First-principles data

O vacancy in a-InGaZnO₄, structure 7, 168 atoms per cell | r2SCAN + transition-state theory (remark: a learned potential made the glass; not checked against measurements; corrected for the glass's own relaxation) | log10 of the defect's diffusivity in cm²/s (charge +2, at 100 °C) -18.4 | log10 of the defect's diffusivity in cm²/s (charge +2, at 200 °C) -14.7 | log10 of the defect's diffusivity in cm²/s (charge +2, at 300 °C) -12.2 | log10 of the defect's diffusivity in cm²/s (charge +2, at 400 °C) -10.6
interstitial H in amorphous In-Ga oxide (In:Ga = 1:2), mean over samples | HSE06 + transition-state theory with r2SCAN prefactors (remark: a learned potential made the glass; the activation energy is too high, to judge by measurements) | log10 of the defect's diffusivity in cm²/s (charge +1, at 100 °C) -19.5 | log10 of the defect's diffusivity in cm²/s (charge +1, at 200 °C) -15.6 | log10 of the defect's diffusivity in cm²/s (charge +1, at 300 °C) -13.1 | log10 of the defect's diffusivity in cm²/s (charge +1, at 400 °C) -11.4
H_i in a-In-Ga-O (In:Ga = 1:1), structure 5, 180 atoms per cell | r2SCAN + transition-state theory (remark: a learned potential made the glass; the activation energy is too high, to judge by measurements) | log10 of the defect's diffusivity in cm²/s (charge +1, at 100 °C) -17.7 | log10 of the defect's diffusivity in cm²/s (charge +1, at 200 °C) -14.2 | log10 of the defect's diffusivity in cm²/s (charge +1, at 300 °C) -12.0 | log10 of the defect's diffusivity in cm²/s (charge +1, at 400 °C) -10.3
oxygen vacancy in amorphous gallium–zinc oxide (Ga:Zn atomic ratio 5:1), structure 2, 174 atoms per cell | r2SCAN + transition-state theory (remark: a learned potential made the glass; not checked against measurements) | log10 of the defect's diffusivity in cm²/s (charge +2, at 100 °C) -21.4 | log10 of the defect's diffusivity in cm²/s (charge +2, at 200 °C) -17.2 | log10 of the defect's diffusivity in cm²/s (charge +2, at 300 °C) -14.5 | log10 of the defect's diffusivity in cm²/s (charge +2, at 400 °C) -12.6